First-principles data

4H-carborundum, As_{Si}-Sc_{Si}, 4H polytype, charge 0, on the Si site with 4 C at 1.89 to 1.90 Å and the Si site with 4 C at 1.88 to 1.89 Å, atom: Sc with 4 C at 2.10 to 2.17 Å, part of the defect by r2SCAN ΔSCF (remark: such values missed their lab check, which had only other elements) -> core-level Sc 2p binding-energy shift (relative to Sc on Si's site at charge -1) 0.42 eV, initial-state part of the Sc 2p shift (relative to Sc on Si's site at charge -1) 0.41 eV, final-state (screening) part of the Sc 2p shift (relative to Sc on Si's site at charge -1) 0.01 eV
cubic scandium(III) oxide, H_{i}-H_{i}, charge 0, atom: Sc with 6 O at 2.10 to 2.18 Å and 2 H at 2.22 to 2.28 Å, 2.2 Å from the defect by r2SCAN ΔSCF (remark: such values missed their lab check, which had only other elements) -> core-level Sc 2p binding-energy shift (relative to the same site in the perfect crystal) 0.17 eV, core-level Sc 2p binding-energy shift (relative to the mean over Sc's sites in the perfect crystal) 0.24 eV, initial-state part of the Sc 2p shift (relative to the same site in the perfect crystal) 0.25 eV, final-state (screening) part of the Sc 2p shift (relative to the same site in the perfect crystal) -0.08 eV